Crystal & Case & Theory & Remark & log10 of the net rate per site in s⁻¹ at 250 °C, for this reaction in the absence of competing ones & log10 of the net rate per site in s⁻¹ at 400 °C, for this reaction in the absence of competing ones & log10 of the net rate per site in s⁻¹ at 550 °C, for this reaction in the absence of competing ones \\
\hline
amorphous SiO2 with 4.1 OH per nm² & reaction [C7H5O2]* + MoCl5 → Cl* + [C7H5O2]MoCl4 at a full inhibitor layer of benzoic acid (bound by PhCOOH + OH* → C7H5O2* + H2O; 3.4 per nm²), less one molecule per cell,, 1.45 nm² cell, gas at 10 Pa & transition-state theory on HSE06-D3(BJ)//r2SCAN+rVV10 & not checked against measurements; one patch of a glass that a learned potential made; the slab has a lower form; with estimated vibrations & -10.3 & -8.3 & -7.0 \\